First-principles data

Zr4PtGa3 [Pmm2] by optB86b-vdW => D(E) averaged from about 0.4 eV below to about 0.4 eV above E_F 0.718 states/eV per atom
Sn3PtS5Se3 [Pm], Cl substituting for S (site 1 of 5), 1 in 10 by optB88-vdW (remark: doubtful: it includes the strain energy of another functional's geometry) => energy of substitution -0.49 eV
Zr2VCo3 [P63/mmc], (10-10) surface, 8.7 Å film by HSEsol => E_vac − E_F 3.53 eV
TaRu5Si4 [P4/mmm], (110) surface, 8.2 Å film by SOGGA (remark: doubtful: it includes the strain energy of another functional's geometry) => E_surf 2.54 J/m²
VMo2NbS8 [Cm], neutral antisite S on the Mo sublattice (S_Mo) (site 1 of 2), 24-atom cell by r²SCAN+D3(BJ) => D(E) averaged from about 0.4 eV below to about 0.4 eV above E_F 0.427 states/eV per atom
MoIr, (110) slab, about 10 Å thick ({100} on the underlying cubic axes) by HSEsol => calculated VBM–CBM gap 0.00 eV
Mg3ZnAl [C2/m], (110) surface, 16.7 Å film by HSE06 => calculated VBM–CBM gap 0.00 eV
ZrTiCu [P4/nmm], vanadium incorporated on the Ti sublattice, 1 in 8 by r²SCAN+rVV10+SOC (remark: doubtful: it includes the strain energy of another functional's geometry) => energy of substitution 0.57 eV
TiWNiCu [P4mm] by vdW-DF-cx (remark: doubtful: the average over energy may be far from the value at the Fermi level itself, and can even change the other way) => D(E) averaged from about 0.4 eV below to about 0.4 eV above E_F 0.919 states/eV per atom
TaSiTe [P4/nmm] by r²SCAN+D3(BJ) => a-axis lattice constant 3.510 Å, length of lattice vector c 10.11 Å, crystal density 8.973 g/cm³, ⟨d_NN⟩ 2.660 Å, mean spacing of neighbouring layers 10.11 Å
CdHgSnSiP4 [Ama2] by r2SCAN => volume per atom 23.4 Å3/atom
Fe2NiGa [P4/mmm], neutral antisite Fe on the Ga sublattice (FeGa), 32-atom cell by LDA => D(E) averaged from about 0.4 eV below to about 0.4 eV above E_F 0.917 states/eV per atom, spin polarization near E_F -34.10 %, net μ_spin per cell 41.34 μB, maximum local spin moment 2.413 μB
RbCuF3 [I4/mcm], (100) surface, 11.8 Å film by r2SCAN => E_vac − E_F 6.04 eV
Mo3Cr13 [Amm2], vanadium incorporated on the Cr sublattice (site 3 of 7), 1 in 26 by r2SCAN => a-axis lattice constant 5.814 Å, unit-cell parameter b 8.202 Å, length of lattice vector c 8.230 Å, volume change per atom 0.376 %
Ru2CoNi3Al6 [P4mm], neutral Al-on-Ni antisite (next to 8 Al, 5 Ni and 1 Ru), 48-atom cell by BEEF-vdW => D(E) averaged from about 0.4 eV below to about 0.4 eV above E_F 0.438 states/eV per atom
Zr3Ta2AlC2 [P3m1] by HSE06 => D(E) averaged from about 0.4 eV below to about 0.4 eV above E_F 0.487 states/eV per atom
NbNi35 [P-6m2] by OFR2 => D(E) averaged from about 0.4 eV below to about 0.4 eV above E_F 1.534 states/eV per atom, spin polarization near E_F -64.19 %, maximum local spin moment 0.669 μB
KNaRu2O6 [C2/c], Sr incorporated on the K sublattice (SrK), 1 in 4 by HSE06 (remark: not the ground state; doubtful: two programs disagree under PBEsol) => calculated largest energy gap near the Fermi level 1.154 eV, net μ_spin per cell 7 μB
SrCl4 [P-1], Te incorporated on the Cl sublattice (TeCl) (site 3 of 4), 1 in 24 by HSE06 => calculated gap between the highest occupied and lowest unoccupied levels 1.575 eV, net μ_spin per cell 1 μB, maximum local spin moment 0.620 μB
In2HfSiO7 [Cm] by HSE06 => calculated largest energy gap near the Fermi level 4.458 eV, calculated gap between the highest occupied and lowest unoccupied levels 4.458 eV
SiGe [P21/m], (010) surface, 5.9 Å film, hydrogen-capped by LDA => CBM depth below vacuum 3.40 eV
Mo2ZnO4 [P-1] by r2SCAN => a-axis lattice constant 2.747 Å, unit-cell parameter b 7.638 Å, length of lattice vector c 7.722 Å
PtNi3 [Cmmm], Al substituting for Pt, 1 in 8 by r2SCAN => D(E) averaged from about 0.4 eV below to about 0.4 eV above E_F 1.026 states/eV per atom, spin polarization near E_F -68.55 %, net μ_spin per cell 20.08 μB, maximum local spin moment 0.876 μB
Ga5PAs2Sb2 [I-4m2] by HSE06 => volume per atom 24.7 Å3/atom